DFT results

Task: estimate the r2SCAN+rVV10 result for the reaction N-H* + MoO2Cl2 → N-MoO2Cl* + HCl at a full inhibitor layer of phenol (bound by phenol → C6H5O* + H*; 1.7 per nm²) on a-Si$_{3}$N$_{4}$ with an areal density of 4.3 per nm² for NH$_{2}$ and 4.3 per nm² for NH (supercell area of 1.16 nm²) (remark: one patch of a glass that a learned potential made; the slab has a lower form).
Answer: reacting Mo-N distance at the transition state 2.01 Å, reacting N-H distance at the transition state 1.40 Å, reacting Mo-Cl distance at the transition state 3.27 Å and reacting H-Cl distance at the transition state 1.50 Å

Q: What does r2SCAN+rVV10 give for the reaction Mo(NMe2)4 → Mo(NMe2)3* + NMe2* (Mo(NMe2)4 = tetrakis(dimethylamido)molybdenum) at a full inhibitor layer of aniline (bound by aniline → C6H6N* + ½ H2; 2.0 per nm²) on bare W(110) (1.48 nm² cell) (remark: its electronic state is in doubt)?
A: The reacting Mo-N distance at the transition state is 2.61 Å, the reacting Mo-W distance at the transition state is 2.92 Å and the reacting N-W distance at the transition state is 2.24 Å.

Task: estimate the r2SCAN+rVV10 result for the reaction [C4H4N]* + MoCl5 → Cl* + [C4H4N]MoCl4* at a full inhibitor layer of pyrrole (bound by pyrrole → C4H4N* + ½ H2; 4.6 per nm²) on bare Mo(110) (1.54 nm² cell) (remark: an unconfirmed saddle).
Answer: reacting Mo-N distance at the transition state (shorter of two) 2.20 Å, reacting Mo-N distance at the transition state (longer of two) 2.31 Å, reacting Mo-Cl distance at the transition state (shorter of two) 2.52 Å and reacting Mo-Cl distance at the transition state (longer of two) 3.41 Å